DFT results

Task: estimate the optB88-vdW//r²SCAN+rVV10 result for an inhibitor layer of 1-hexyne (bound by BuCCH + OH* → C6H9* + H2O) on amorphous HfO2 with 6.7 OH per nm² (1.19 nm² cell) (remark: r2SCAN+rVV10 missed its lab check on layers' densities and losses; one patch of a glass that a learned potential made).
Answer: reaction energy per added molecule (from 0 to 0.8 per nm²) 0.31 eV, reaction energy per added molecule (from 0.8 to 1.7 per nm²) 0.58 eV, reaction energy per added molecule (from 1.7 to 2.5 per nm²) 0.56 eV, reaction energy per added molecule (from 2.5 to 3.3 per nm²) 0.60 eV and reaction energy per added molecule (from 3.3 to 4.2 per nm²) 0.95 eV

Task: estimate the r²SCAN+rVV10 on rev-vdW-DF2 geometries result for an ordered monolayer of the amine C4H11N (R-NH2 → RNH2*, R = butyl) on bare Cu(100) (remark: not checked against measurements; a small difference, which magnifies errors; at one density or more, not every molecule is bonded to the surface).
Answer: reaction energy per added molecule (on going from 3.94 to 4.51 per nm², negative if favourable) -0.3 eV and reaction energy per added molecule (on going from 4.51 to 5.26 per nm², negative if favourable) -0.6 eV

Q: What does r²SCAN+rVV10 on rev-vdW-DF2 geometries give for an ordered monolayer of the amine C4H11N (R-NH2 → RNH2*, R = butyl) on unmodified tungsten (110) (remark: not checked against measurements; a small difference, which magnifies errors)?
A: The reaction energy per added molecule (on going from 3.54 to 4.04 per nm², negative if favourable) is -0.9 eV and the reaction energy per added molecule (on going from 4.04 to 4.72 per nm², negative if favourable) is -1.1 eV.

Q: What does BEEF-vdW on rev-vdW-DF2 geometries give for an ordered monolayer of the aminosilane C16H21NSi (O-H* + R-SiMe2(NMe2) → O-SiMe2R* + HNMe2, R = biphenyl-4-yl) on hydroxylated (0001) surface of α-quartz SiO2 (geminal silanols, 9.7 OH/nm²) (remark: not checked against measurements; a small difference, which magnifies errors; at one density or more, includes a rearrangement of the surface)?
A: The reaction energy per added molecule (on going from 1.95 to 2.44 per nm², negative if favourable) is 0.1 eV and the reaction energy per added molecule (on going from 2.44 to 3.25 per nm², negative if favourable) is 2.1 eV.

Q: What does rev-vdW-DF2//r²SCAN+rVV10 give for an inhibitor layer of ethanol (bound by EtOH + OH* → C2H5O* + H2O) on amorphous Al2O3 with 7.2 OH/nm² (1.11 nm² cell) (remark: r2SCAN+rVV10 missed its lab check on layers' densities and losses; one patch of a glass that a learned potential made; the slab has a lower form)?
A: The reaction energy per added molecule (from 0 to 0.9 per nm²) is -0.21 eV, the reaction energy per added molecule (from 0.9 to 1.8 per nm²) is -0.14 eV, the reaction energy per added molecule (from 1.8 to 2.7 per nm²) is -0.13 eV, the reaction energy per added molecule (from 2.7 to 3.6 per nm²) is -0.16 eV, the reaction energy per added molecule (from 3.6 to 4.5 per nm²) is 0.09 eV and the reaction energy per added molecule (from 4.5 to 5.4 per nm²) is 0.25 eV.

Q: What does optB88-vdW//r²SCAN+rVV10 give for an inhibitor layer of chlorotrimethylsilane (bound by SiMe3Cl → SiC3H9* + Cl*) on TiN (100), bare (1.78 nm² cell) (remark: r2SCAN+rVV10 missed its lab check on layers' densities and losses; its electronic state is in doubt)?
A: The reaction energy per added molecule (from 0 to 0.6 per nm²) is -0.90 eV, the reaction energy per added molecule (from 0.6 to 1.1 per nm²) is -0.88 eV, the reaction energy per added molecule (from 1.1 to 1.7 per nm²) is -0.74 eV, the reaction energy per added molecule (from 1.7 to 2.2 per nm²) is -0.50 eV and the reaction energy per added molecule (from 2.2 to 2.8 per nm²) is 1.71 eV.

Task: estimate the r²SCAN+rVV10 result for an inhibitor layer of 2,2,6,6-tetramethyl-3,5-heptanedione (enol) (bound by Hthd → C11H19O2* + ½ H2) on bare Mo(110) slab (1.54 nm² cell) (remark: this method missed its lab check on layers' densities and losses).
Answer: reaction energy per added molecule (from 0 to 0.7 per nm²) -3.84 eV, reaction energy per added molecule (from 0.7 to 1.3 per nm²) -3.81 eV and reaction energy per added molecule (from 1.3 to 2 per nm²) -1.69 eV

Q: What does BEEF-vdW on rev-vdW-DF2 geometries give for an ordered monolayer of the thiol C11H24OS (R-SH → RS* + H*, R = 11-hydroxyundecyl, H* on a surface anion) on unmodified Cu2O (111) surface (remark: not checked against measurements; a non-stoichiometric surface may be more stable; a small difference, which magnifies errors; at one density or more, the molecules pull a cation off the surface, and may etch it; at one density or more, includes a rearrangement of the surface)?
A: The reaction energy per added molecule (on going from 3.23 to 4.84 per nm², negative if favourable) is -2.0 eV.